Relaxed structures from a DFT study of an As dangling bond (backed by three Ga) near the interface of HfO2 on GaAs(110)

They can include metastable forms and reference structures, such as a clean host or a free molecule. Learned potentials proposed many of the starting structures, and made any amorphous part.

A reaction's end (As48FGa48H4Hf39O78, net moment 1 μB), relaxed in r2SCAN:
218
Lattice="11.3358 0 0 0 12.0234 0 -0.0142 0.5917 27.5038" pbc="T T T"
As 7.04 0.119 0.018
Ga 8.167 2.297 0.097
As 1.28 0.118 0.339
As 6.863 4.401 0.281
Ga 2.86 2.048 0.452
As 1.368 4.036 0.453
Ga 8.687 10.379 0.482
Ga 8.498 6.166 0.634
As 7.335 8.318 0.637
Ga 2.67 10.15 0.579
As 1.299 8.08 0.731
Ga 2.64 6.037 0.799
Ga 5.869 0.184 2.22
As 9.819 2.178 2.202
Ga 0.032 0.232 2.41
As 4.331 2.12 2.429
Ga 11.329 4.076 2.443
Ga 5.679 4.179 2.416
As 4.333 10.239 2.375
As 4.337 6.211 2.505
Ga 5.719 8.236 2.491
As 9.972 6.134 2.554
As 9.974 10.251 2.551
Ga 11.271 8.199 2.696
Ga 8.546 2.147 4.319
As 1.462 0.207 4.422
As 7.111 0.162 4.371
Ga 2.949 2.152 4.439
As 1.49 4.143 4.396
As 7.11 4.144 4.421
Ga 2.9 10.229 4.396
Ga 8.509 6.144 4.495
Ga 2.88 6.176 4.477
As 7.137 8.186 4.477
Ga 8.527 10.209 4.499
As 1.493 8.203 4.553
Ga 0.064 0.17 6.434
Ga 5.733 0.156 6.393
As 9.961 2.164 6.368
Ga 0.068 4.149 6.379
Ga 5.726 4.147 6.441
As 9.984 6.161 6.449
Ga 5.712 8.179 6.449
As 4.295 10.191 6.424
As 4.312 2.153 6.468
As 4.311 6.165 6.474
Ga 0.06 8.173 6.526
As 9.989 10.187 6.47
Ga 8.571 2.148 8.407
As 1.494 4.155 8.361
As 7.146 4.155 8.44
Ga 8.57 6.151 8.441
As 7.166 8.175 8.416
Ga 2.892 10.175 8.443
As 7.164 12.161 8.392
Ga 2.897 2.136 8.464
Ga 2.911 6.153 8.488
As 1.485 8.16 8.512
Ga 8.598 10.162 8.477
As 1.461 12.178 8.452
Ga 0.115 4.155 10.35
As 10.021 2.157 10.431
Ga 5.703 4.127 10.434
As 9.975 6.133 10.438
Ga 5.737 8.18 10.387
As 4.289 10.158 10.442
Ga 5.741 12.148 10.386
As 4.308 2.12 10.461
As 4.34 6.181 10.479
Ga 0.089 8.102 10.527
As 10.027 10.137 10.483
Ga 0.093 12.151 10.491
As 1.677 4.173 12.223
As 7.273 12.131 12.305
Ga 8.526 2.196 12.415
As 7.085 4.146 12.436
Ga 8.44 6.161 12.353
As 7.067 8.175 12.396
Ga 2.853 10.085 12.469
Ga 8.594 10.062 12.472
As 1.535 12.143 12.483
Ga 3.017 2.1 12.585
Ga 3.064 6.157 12.607
As 1.469 8.068 12.557
As 10.439 2.226 13.994
Ga 0.146 4.519 14.016
Ga 5.641 11.997 14.043
As 9.705 6.134 14.399
Ga 11.17 8.106 14.42
Ga 0.065 11.975 14.45
Ga 5.708 4.162 14.497
Ga 5.703 8.189 14.461
As 4.153 10.124 14.462
As 4.391 2.047 14.594
As 9.828 10.143 14.579
As 4.328 6.168 14.699
O 1.224 5.119 15.362
H 6.744 8.336 15.606
O 6.346 11.487 15.752
F 10.045 2.484 15.855
O 6.976 4.317 15.922
H 7.565 1.729 16.054
O 0.532 12.202 16.21
O 0.334 7.98 16.309
Hf 8.23 5.778 16.761
Hf 4.47 11.823 16.829
Hf 1.386 6.181 16.904
O 8.596 8.029 17.223
Hf 7.559 12.109 17.174
Hf 10.224 9.147 17.326
O 3.162 1.145 17.54
O 8.794 4.022 17.537
O 6.425 6.413 17.46
O 2.726 10.701 17.498
O 5.849 1.174 17.619
Hf 6.894 2.978 17.55
O 3.065 7.426 17.604
O 2.768 4.907 17.747
O 9.061 10.819 17.706
O 5.017 3.824 17.787
Hf 10.402 2.779 17.892
O 11.281 5.268 17.948
O 1.109 2.495 17.962
Hf 4.528 5.94 18.001
Hf 1.293 12.224 17.965
O 8.749 1.543 18.082
O 5.267 10.425 18.135
Hf 3.148 2.996 18.405
Hf 3.485 9.206 18.536
O 0.032 10.443 18.708
O 8.647 6.153 18.78
Hf 7.309 7.676 18.946
O 10.699 7.907 18.966
O 10.94 1.041 19.106
O 5.12 7.816 19.243
O 7.32 11.855 19.293
Hf 9.385 11.84 19.557
O 7.093 3.278 19.683
Hf 10.456 5.937 19.653
O 10.46 3.537 19.838
O 2.037 8.929 19.905
O 1.963 0.745 20.014
O 4.793 5.266 19.955
O 7.559 9.346 19.95
O 4.324 2.158 20.053
O 2.155 3.707 20.072
Hf 6.027 10.586 20.09
O 3.868 10.484 20.253
Hf 0.071 9.146 20.372
Hf 0.721 2.304 20.608
O 7.13 6.853 20.805
Hf 5.485 3.493 20.944
O 8.972 1.302 20.988
Hf 8.704 3.4 20.979
O 0.595 6.359 21.025
O 10.088 10.62 21.046
Hf 3.514 0.561 21.238
O 9.295 5.33 21.201
Hf 5.134 6.852 21.244
O 3.18 7.072 21.509
O 5.506 11.991 21.492
Hf 2.195 5.142 21.567
O 9.977 8.042 21.647
O 5.168 8.879 21.807
Hf 3.03 9.208 21.789
O 0.079 1.259 22.217
O 0.864 3.678 22.207
O 4.046 4.305 22.23
O 7.159 4.374 22.151
O 1.036 8.954 22.264
O 2.849 1.856 22.575
O 5.876 2.303 22.643
Hf 8.09 6.336 22.551
O 3.032 11.099 22.648
O 7.91 11.254 22.593
Hf 9.21 9.659 22.739
O 9.249 2.994 22.893
Hf 9.497 0.837 22.958
Hf 0.142 7.253 23.05
O 5.817 6.562 23.156
O 7.677 8.389 23.243
Hf 6.282 12.299 23.328
O 1.682 5.888 23.379
O 9.922 6.064 23.581
Hf 0.84 2.418 23.843
Hf 5.742 8.706 23.832
O 10.216 11.129 23.804
Hf 4.146 3.059 23.922
O 3.49 8.809 23.926
Hf 7.528 3.252 24.032
O 7.812 1.25 24.195
O 10.19 8.588 24.195
O 5.519 10.654 24.228
O 4.595 1.018 24.492
O 7.737 5.413 24.491
Hf 3.417 11.478 24.592
O 10.609 1.449 24.723
O 3.928 5.1 24.73
O 1.697 12.505 24.733
O 2.377 3.239 24.859
O 5.828 3.598 24.985
O 0.114 4.246 24.951
Hf 5.729 5.757 25.16
O 0.861 7.291 25.174
Hf 1.981 5.282 25.285
Hf 9.746 5.147 25.359
O 0.953 9.873 25.371
Hf 11.299 11.696 25.435
O 5.645 7.703 25.519
Hf 2.551 8.564 25.658
O 8.745 3.449 25.805
Hf 10.727 8.597 26.076
O 3.426 10.336 26.315
O 3.104 6.788 26.43
O 9.728 6.801 26.585
O 9.994 10.446 26.62
H 3.897 2.613 26.805
H 6.426 8.839 26.938

A reaction's end (As48FGa48H4Hf39O78, net moment 1 μB), relaxed in r2SCAN:
218
Lattice="11.3358 0 0 0 12.0234 0 -0.0142 0.5917 27.5038" pbc="T T T"
As 7.051 0.121 0.029
Ga 8.185 2.296 0.089
As 1.289 0.121 0.346
As 6.88 4.397 0.277
Ga 2.86 2.057 0.461
As 1.363 4.044 0.457
Ga 8.707 10.38 0.48
Ga 8.512 6.167 0.629
Ga 2.688 10.153 0.58
As 1.319 8.084 0.74
As 7.345 8.322 0.65
Ga 2.655 6.037 0.801
Ga 5.876 0.199 2.235
As 9.823 2.188 2.22
Ga 0.037 0.243 2.423
As 4.33 2.134 2.443
Ga 5.688 4.189 2.42
As 4.337 10.254 2.392
Ga 11.33 4.089 2.459
As 4.344 6.221 2.517
Ga 5.726 8.25 2.51
As 9.97 6.148 2.567
As 9.977 10.262 2.564
Ga 11.277 8.21 2.701
Ga 8.55 2.169 4.344
As 7.109 0.185 4.396
As 1.483 4.166 4.42
As 7.108 4.164 4.437
Ga 2.894 10.253 4.415
As 1.452 0.229 4.453
Ga 2.943 2.172 4.458
Ga 2.879 6.197 4.49
Ga 8.506 6.167 4.512
As 7.131 8.21 4.509
Ga 8.528 10.232 4.517
As 1.489 8.224 4.567
Ga 5.722 0.187 6.418
As 9.948 2.197 6.407
Ga 0.061 4.18 6.411
Ga 0.055 0.205 6.479
As 4.298 2.183 6.496
Ga 5.715 4.176 6.457
As 4.302 6.193 6.494
As 9.969 6.195 6.478
Ga 0.054 8.205 6.544
Ga 5.697 8.214 6.483
As 4.278 10.228 6.453
As 9.978 10.218 6.502
As 7.145 0.182 8.427
As 1.477 4.191 8.404
As 1.433 0.202 8.523
Ga 2.883 2.171 8.499
Ga 8.558 2.192 8.457
As 7.12 4.193 8.466
Ga 2.903 6.187 8.511
Ga 8.54 6.195 8.468
As 1.486 8.195 8.53
As 7.13 8.223 8.471
Ga 2.873 10.227 8.477
Ga 8.579 10.203 8.511
Ga 0.063 4.183 10.383
Ga 5.739 12.205 10.431
As 4.285 2.168 10.514
As 9.95 2.207 10.502
Ga 5.692 4.174 10.47
As 4.315 6.22 10.522
As 9.942 6.178 10.462
Ga 0.07 8.136 10.528
Ga 5.705 8.234 10.461
As 4.256 10.233 10.496
As 10.037 10.175 10.501
Ga 0.054 12.231 10.586
As 1.568 4.21 12.287
As 7.356 12.198 12.326
Ga 8.43 6.218 12.399
As 7.074 4.2 12.474
As 7.062 8.244 12.465
Ga 8.657 10.104 12.511
Ga 2.746 10.191 12.474
Ga 2.9 2.171 12.576
Ga 8.636 2.319 12.626
Ga 2.986 6.173 12.618
As 1.447 8.127 12.557
As 1.411 12.242 12.65
H 5.507 1.616 13.611
Ga 5.831 11.528 14.006
Ga 0.046 4.426 14.137
As 9.731 6.22 14.414
Ga 11.189 8.182 14.439
Ga 5.703 4.292 14.517
Ga 5.655 8.184 14.509
As 4.022 10.099 14.497
As 4.411 2.108 14.561
As 10.075 2.438 14.605
As 4.25 6.213 14.721
As 9.862 10.243 14.659
Ga 11.167 12.316 14.651
O 1.262 5.104 15.327
H 6.615 8.431 15.702
O 6.327 11.325 15.779
F 7.531 1.626 15.878
O 6.984 4.319 15.926
O 0.412 8.012 16.312
O 0.157 0.639 16.534
Hf 8.32 5.687 16.745
Hf 1.509 6.201 16.835
Hf 4.458 11.821 16.813
O 8.651 7.933 17.203
Hf 7.541 11.951 17.213
Hf 10.26 9.084 17.345
O 3.12 1.167 17.439
O 8.953 3.86 17.352
Hf 6.937 2.91 17.501
O 6.495 6.374 17.454
O 2.714 10.696 17.483
O 5.849 1.12 17.604
Hf 10.448 2.455 17.629
O 3.167 7.416 17.599
O 2.861 4.873 17.692
O 5.089 3.779 17.779
O 9.05 10.708 17.78
O 0.097 5.418 17.93
O 8.748 1.401 17.994
Hf 4.611 5.913 17.995
O 5.264 10.431 18.132
Hf 1.31 12.177 18.078
O 1.132 2.488 18.175
Hf 3.2 2.986 18.411
Hf 3.515 9.19 18.528
O 0.116 10.373 18.674
O 8.695 6.005 18.754
Hf 7.4 7.613 18.922
O 10.626 7.892 19.015
O 10.924 0.948 19.157
O 5.199 7.829 19.239
O 7.296 11.808 19.305
O 7.146 3.249 19.612
Hf 10.529 5.873 19.62
Hf 9.355 11.781 19.609
O 10.447 3.491 19.685
O 4.874 5.262 19.94
O 2.075 8.874 19.896
O 7.599 9.31 19.908
O 1.995 0.719 20.002
O 4.362 2.136 20.041
O 2.243 3.745 20.068
Hf 6.026 10.503 20.112
O 3.875 10.452 20.249
Hf 0.111 9.093 20.379
Hf 0.727 2.372 20.484
O 7.209 6.827 20.791
Hf 8.761 3.381 20.906
Hf 5.545 3.479 20.923
O 8.941 1.273 20.967
O 0.646 6.378 21.011
O 10.144 10.578 21.046
Hf 3.542 0.553 21.245
O 9.382 5.289 21.206
Hf 5.211 6.854 21.226
O 3.253 7.063 21.507
O 5.521 11.951 21.483
Hf 2.247 5.158 21.562
O 10.011 8.019 21.685
O 5.23 8.886 21.795
Hf 3.067 9.186 21.793
O 0.101 1.282 22.126
O 0.88 3.693 22.14
O 7.202 4.356 22.099
O 4.103 4.286 22.209
O 1.082 8.938 22.268
Hf 8.166 6.309 22.533
O 2.882 1.851 22.576
O 5.923 2.279 22.613
O 3.073 11.084 22.645
O 7.947 11.225 22.555
O 9.287 2.977 22.842
Hf 9.251 9.639 22.753
Hf 9.556 0.834 22.921
O 5.865 6.552 23.14
Hf 0.181 7.241 23.067
O 7.723 8.367 23.248
Hf 6.332 12.278 23.305
O 1.731 5.883 23.38
O 9.976 6.047 23.594
Hf 0.897 2.408 23.761
Hf 5.793 8.687 23.835
O 10.252 11.125 23.796
Hf 4.194 3.049 23.906
O 3.535 8.798 23.927
Hf 7.584 3.231 23.992
O 7.865 1.23 24.166
O 10.23 8.581 24.211
O 5.573 10.639 24.225
O 4.644 1.004 24.471
O 7.79 5.384 24.461
Hf 3.469 11.463 24.589
O 10.676 1.45 24.665
O 3.974 5.088 24.733
O 1.745 12.482 24.718
O 2.414 3.231 24.821
O 0.16 4.239 24.933
O 5.882 3.581 24.953
Hf 5.784 5.734 25.138
O 0.895 7.283 25.179
Hf 2.02 5.263 25.282
Hf 9.793 5.126 25.368
O 0.981 9.867 25.378
Hf 0.005 11.698 25.42
O 5.698 7.677 25.513
Hf 2.58 8.554 25.658
O 8.783 3.429 25.795
Hf 10.755 8.596 26.092
O 3.455 10.329 26.319
O 3.131 6.782 26.436
O 9.752 6.794 26.589
O 10.019 10.45 26.619
H 3.899 2.632 26.812
H 6.425 8.851 26.96

A reaction's end (As48FGa48H4Hf39O78, net moment 1 μB), relaxed in r2SCAN:
218
Lattice="11.3358 0 0 0 12.0234 0 -0.0142 0.5917 27.5038" pbc="T T T"
As 7.037 0.112 0.019
Ga 8.176 2.286 0.107
As 6.863 4.389 0.278
As 1.281 0.112 0.356
Ga 2.846 2.055 0.465
As 1.341 4.041 0.455
Ga 8.692 10.377 0.494
Ga 8.493 6.163 0.64
Ga 2.69 10.154 0.592
As 1.324 8.079 0.749
As 7.33 8.317 0.666
Ga 2.646 6.025 0.812
Ga 5.852 0.179 2.227
As 9.808 2.168 2.204
Ga 0.013 0.218 2.428
As 4.305 2.112 2.446
Ga 5.66 4.17 2.424
As 4.32 10.231 2.406
Ga 11.308 4.074 2.47
As 4.319 6.197 2.536
Ga 5.702 8.226 2.526
As 9.946 6.127 2.575
As 9.955 10.237 2.573
Ga 11.255 8.188 2.706
Ga 8.514 2.139 4.316
As 7.079 0.149 4.379
As 1.45 4.131 4.441
As 7.077 4.127 4.435
Ga 2.858 10.215 4.423
As 1.423 0.19 4.455
Ga 2.908 2.141 4.463
Ga 8.473 6.131 4.522
Ga 2.843 6.163 4.51
As 7.101 8.171 4.523
Ga 8.492 10.197 4.521
As 1.454 8.185 4.576
Ga 5.674 0.139 6.388
As 9.914 2.148 6.362
Ga 0.018 4.138 6.437
Ga 0.007 0.156 6.473
As 4.262 2.136 6.497
Ga 5.673 4.137 6.453
As 4.261 6.142 6.513
As 9.924 6.142 6.493
Ga 0 8.156 6.546
Ga 5.658 8.164 6.496
As 4.241 10.171 6.455
As 9.933 10.165 6.508
Ga 8.49 2.14 8.368
As 1.429 4.135 8.447
As 7.092 12.139 8.386
Ga 2.828 2.122 8.49
As 7.066 4.138 8.468
Ga 2.852 6.134 8.53
Ga 8.496 6.137 8.488
As 1.434 8.125 8.523
As 7.075 8.152 8.498
Ga 8.522 10.14 8.513
Ga 2.808 10.159 8.462
As 1.397 12.161 8.509
Ga 5.62 12.115 10.338
As 9.927 2.125 10.36
Ga 0.023 4.118 10.444
As 4.223 2.107 10.506
Ga 5.596 4.146 10.453
As 9.916 6.111 10.484
Ga 0.05 8.074 10.541
Ga 5.62 8.155 10.477
As 4.168 10.145 10.493
As 10.013 10.098 10.493
As 4.202 6.151 10.585
Ga 0.016 12.16 10.562
As 7.258 12.052 12.167
Ga 8.465 2.167 12.314
As 1.453 4.093 12.443
As 7.02 4.117 12.423
Ga 8.393 6.131 12.402
As 7.037 8.164 12.453
Ga 8.627 10.025 12.483
Ga 2.692 10.149 12.505
Ga 2.844 2.089 12.566
As 1.406 8.072 12.601
As 1.327 12.184 12.673
Ga 2.894 6.087 12.754
H 5.475 1.51 13.605
Ga 5.82 11.45 13.92
As 9.877 2.311 14.21
Ga 11.32 4.449 14.39
As 4.388 2.053 14.54
Ga 5.74 4.222 14.514
As 9.647 6.22 14.465
Ga 5.695 8.156 14.517
Ga 11.148 8.17 14.469
As 4.021 10.061 14.526
As 9.746 10.192 14.693
Ga 11.034 12.261 14.669
As 4.336 6.159 14.784
O 1.276 5.596 15.128
H 6.628 8.48 15.72
O 6.408 11.519 15.664
O 7.025 4.204 15.948
F 0.215 3.452 16.187
O 0.425 8.119 16.348
O 0.136 0.65 16.517
Hf 4.448 11.919 16.71
Hf 8.327 5.681 16.773
Hf 1.548 6.332 16.835
O 8.652 7.979 17.233
Hf 7.467 11.797 17.306
O 3.136 1.212 17.443
O 5.921 1.229 17.419
O 8.57 1.437 17.376
O 9.001 3.891 17.401
Hf 10.276 9.116 17.379
O 6.519 6.369 17.47
O 2.77 10.755 17.479
Hf 10.479 2.46 17.582
Hf 6.971 2.941 17.595
O 2.852 4.883 17.626
O 3.215 7.461 17.622
O 5.09 3.809 17.835
O 9.09 10.747 17.875
O 0.154 5.556 17.951
Hf 4.622 5.904 17.95
O 5.402 10.594 18.076
Hf 1.29 12.184 18.085
O 1.145 2.381 18.319
Hf 3.188 3.028 18.411
Hf 3.582 9.252 18.516
O 0.17 10.371 18.704
O 8.705 6.035 18.773
Hf 7.436 7.667 18.929
O 10.767 0.928 19.087
O 10.595 7.931 19.058
O 5.276 7.961 19.239
O 7.321 11.932 19.375
O 7.185 3.241 19.643
Hf 10.545 5.902 19.624
O 10.459 3.5 19.684
Hf 9.351 11.703 19.741
O 4.919 5.326 19.935
O 2.137 8.895 19.883
O 7.678 9.405 19.888
O 4.356 2.159 20.035
O 1.932 0.64 20.052
O 2.241 3.786 20.064
Hf 6.055 10.543 20.14
O 3.936 10.474 20.215
Hf 0.172 9.078 20.401
Hf 0.725 2.383 20.494
O 7.259 6.904 20.809
Hf 5.544 3.508 20.933
O 8.971 1.299 20.993
Hf 8.796 3.41 20.951
O 0.669 6.433 21.007
O 10.233 10.564 21.117
Hf 3.528 0.577 21.238
O 9.41 5.312 21.231
Hf 5.257 6.907 21.218
O 3.296 7.087 21.516
O 5.519 11.979 21.488
Hf 2.254 5.195 21.564
O 10.029 8.032 21.73
O 5.267 8.936 21.805
Hf 3.103 9.202 21.792
O 0.099 1.299 22.143
O 0.886 3.713 22.132
O 7.214 4.385 22.101
O 4.103 4.294 22.198
O 1.132 8.935 22.28
O 7.966 11.244 22.514
O 2.874 1.873 22.561
O 5.929 2.304 22.604
Hf 8.189 6.335 22.555
O 3.096 11.098 22.631
Hf 9.271 9.646 22.797
O 9.306 3.005 22.878
Hf 9.568 0.855 22.959
O 5.88 6.579 23.133
Hf 0.192 7.26 23.102
O 7.739 8.388 23.29
Hf 6.339 12.298 23.304
O 1.739 5.893 23.384
O 9.985 6.062 23.623
Hf 0.898 2.431 23.768
O 10.23 11.144 23.843
Hf 4.196 3.061 23.902
Hf 5.802 8.704 23.857
O 3.551 8.832 23.937
Hf 7.591 3.255 24.014
O 7.865 1.247 24.17
O 10.26 8.597 24.239
O 5.601 10.659 24.232
O 4.644 1.013 24.449
O 7.792 5.401 24.476
Hf 3.476 11.462 24.589
O 10.692 1.463 24.688
O 3.98 5.1 24.721
O 1.757 12.484 24.713
O 2.422 3.241 24.819
O 0.168 4.247 24.931
O 5.88 3.588 24.954
Hf 5.785 5.743 25.155
O 0.911 7.287 25.193
Hf 2.029 5.273 25.295
Hf 9.803 5.13 25.392
O 0.994 9.876 25.394
O 5.689 7.684 25.523
Hf 0.025 11.707 25.453
Hf 2.593 8.563 25.678
O 8.781 3.437 25.801
Hf 10.765 8.603 26.135
O 3.467 10.339 26.324
O 3.142 6.781 26.443
O 9.753 6.804 26.602
O 10.028 10.449 26.64
H 3.877 2.628 26.807
H 6.408 8.858 26.977

A reaction's end (As48FGa48H3Hf39O78), relaxed in r2SCAN:
217
Lattice="11.3358 0 0 0 12.0234 0 -0.0142 0.5917 27.5038" pbc="T T T"
Ga 8.207 2.276 0.104
As 1.256 0.114 0.297
As 6.899 4.38 0.29
Ga 2.843 2.052 0.431
As 1.337 4.042 0.437
Ga 8.696 10.382 0.49
Ga 8.506 6.167 0.636
Ga 2.656 10.157 0.574
As 1.287 8.085 0.716
As 7.346 8.324 0.651
Ga 2.628 6.037 0.799
Ga 5.858 0.187 2.199
As 9.826 2.179 2.192
Ga 0.034 0.235 2.398
As 4.315 2.12 2.41
Ga 5.673 4.177 2.417
As 4.322 10.242 2.363
Ga 11.321 4.085 2.455
As 4.332 6.21 2.496
Ga 5.711 8.241 2.5
As 9.965 6.14 2.561
As 9.977 10.256 2.554
Ga 11.264 8.202 2.701
As 7.101 0.168 4.347
Ga 8.534 2.157 4.302
As 1.457 0.212 4.418
Ga 2.942 2.159 4.438
As 7.1 4.148 4.42
As 1.488 4.152 4.399
Ga 2.891 10.238 4.396
Ga 2.879 6.186 4.484
Ga 8.494 6.154 4.505
As 1.49 8.207 4.549
As 7.127 8.196 4.489
Ga 8.52 10.221 4.503
As 9.959 2.177 6.332
Ga 0.052 0.185 6.442
Ga 5.718 0.17 6.37
Ga 0.059 4.171 6.384
Ga 5.712 4.166 6.446
As 4.284 10.203 6.42
As 4.304 2.164 6.465
As 4.309 6.18 6.48
As 9.969 6.175 6.46
Ga 0.049 8.188 6.528
Ga 5.704 8.201 6.47
As 9.98 10.196 6.48
Ga 8.549 2.177 8.347
As 1.497 4.184 8.364
As 7.129 4.174 8.447
Ga 2.874 10.201 8.438
As 7.154 12.177 8.359
Ga 2.881 2.16 8.461
Ga 2.909 6.186 8.496
Ga 8.551 6.179 8.458
As 1.483 8.175 8.511
As 7.143 8.196 8.456
Ga 8.585 10.183 8.491
As 1.45 12.196 8.473
As 10.024 2.192 10.328
Ga 0.103 4.199 10.341
Ga 5.72 12.182 10.336
Ga 5.681 4.167 10.445
Ga 5.713 8.221 10.442
As 4.261 10.196 10.447
As 4.288 2.147 10.465
As 4.319 6.205 10.516
As 9.966 6.165 10.457
Ga 0.093 8.132 10.532
As 10.034 10.15 10.502
Ga 0.068 12.189 10.52
As 7.307 12.173 12.213
Ga 8.53 2.259 12.25
As 1.613 4.182 12.267
Ga 8.428 6.197 12.375
As 7.071 4.177 12.454
As 7.072 8.221 12.458
Ga 8.609 10.118 12.489
Ga 2.813 10.169 12.467
Ga 2.967 2.123 12.56
As 1.486 8.101 12.575
As 1.456 12.196 12.588
Ga 3.042 6.163 12.651
Ga 5.702 12.1 13.942
As 10.299 2.301 13.981
Ga 0.1 4.55 14.083
As 9.695 6.194 14.437
Ga 11.187 8.178 14.423
As 4.189 10.221 14.409
Ga 5.724 4.162 14.54
Ga 5.695 8.248 14.515
As 4.367 2.064 14.558
Ga 11.253 12.153 14.59
As 9.823 10.19 14.668
As 4.348 6.188 14.76
O 1.238 5.117 15.383
F 9.359 2.303 15.619
O 6.518 11.696 15.594
H 6.651 8.484 15.724
O 7.02 4.138 15.978
O 0.39 8.039 16.321
O 0.074 0.714 16.472
Hf 4.332 11.959 16.611
Hf 8.306 5.623 16.792
Hf 1.52 6.277 16.848
O 8.64 7.906 17.223
Hf 10.219 9.082 17.342
Hf 7.176 11.603 17.408
O 3.042 1.222 17.45
O 5.815 1.199 17.466
O 8.929 3.846 17.518
O 6.504 6.311 17.452
O 2.705 10.781 17.473
Hf 10.293 2.324 17.613
O 3.195 7.51 17.627
Hf 6.888 2.883 17.652
O 2.839 4.947 17.74
O 5.335 10.515 17.749
O 8.481 1.29 17.846
O 5.049 3.8 17.847
O 8.931 10.658 17.823
O 0.121 5.53 17.981
Hf 4.601 5.961 18.019
Hf 1.254 12.22 18.048
O 1.021 2.487 18.186
Hf 3.162 3.04 18.385
Hf 3.668 9.319 18.475
O 0.044 10.44 18.658
O 8.679 6.02 18.799
Hf 7.38 7.607 18.949
O 10.778 0.956 19.12
O 10.641 7.95 19.05
O 5.232 7.774 19.238
O 7.178 11.794 19.518
Hf 10.52 5.927 19.646
Hf 9.259 11.749 19.595
O 7.094 3.237 19.692
O 10.401 3.508 19.722
O 2.121 9.097 19.862
O 7.663 9.296 19.921
O 1.903 0.696 19.978
O 4.304 2.155 20.043
O 4.87 5.239 19.991
O 2.211 3.758 20.055
O 4.177 10.388 20.218
Hf 0.676 2.424 20.431
Hf 0.126 9.194 20.368
Hf 6.242 10.489 20.692
O 7.198 6.846 20.844
Hf 8.737 3.422 20.935
O 8.887 1.28 20.981
Hf 5.483 3.458 20.988
O 0.637 6.381 21.042
O 10.086 10.639 21.078
Hf 3.454 0.599 21.244
O 9.364 5.317 21.241
Hf 5.214 6.797 21.279
O 3.244 7.08 21.452
Hf 2.232 5.168 21.566
O 5.383 12.119 21.647
O 10.023 8.067 21.678
Hf 3.09 9.175 21.739
O 5.253 8.832 21.889
O 0.13 1.29 22.087
O 0.866 3.703 22.126
O 7.178 4.357 22.136
O 1.107 8.935 22.23
O 4.07 4.297 22.265
O 7.504 10.876 22.37
O 2.872 1.874 22.598
Hf 8.138 6.279 22.588
O 3.016 11.067 22.574
O 5.898 2.329 22.73
Hf 9.168 9.594 22.737
Hf 9.633 0.908 22.866
O 9.29 3.009 22.857
Hf 0.172 7.262 23.058
O 5.83 6.517 23.201
O 7.712 8.284 23.341
O 1.748 5.904 23.385
Hf 6.228 12.289 23.433
O 9.961 6.073 23.62
Hf 0.916 2.425 23.75
O 10.009 11.155 23.8
Hf 5.771 8.658 23.925
O 3.506 8.82 23.94
Hf 4.194 3.05 23.985
Hf 7.568 3.199 24.015
O 7.885 1.155 24.062
O 10.226 8.615 24.184
O 5.5 10.611 24.312
O 4.558 0.967 24.518
O 7.78 5.343 24.494
O 10.68 1.462 24.619
Hf 3.379 11.396 24.562
O 1.689 12.461 24.667
O 2.39 3.225 24.849
O 3.979 5.048 24.802
O 0.152 4.24 24.903
O 5.895 3.544 25.035
Hf 5.789 5.695 25.213
O 0.861 7.292 25.168
Hf 2.003 5.264 25.292
O 0.943 9.891 25.326
Hf 9.787 5.105 25.377
Hf 11.277 11.685 25.396
O 5.663 7.636 25.581
Hf 2.533 8.547 25.665
O 8.794 3.383 25.785
Hf 10.717 8.588 26.083
O 3.402 10.32 26.311
O 3.095 6.78 26.421
O 9.732 6.795 26.573
O 10 10.445 26.606
H 3.886 2.628 26.782
H 6.432 8.883 26.959
As 7.039 0.707 27.5
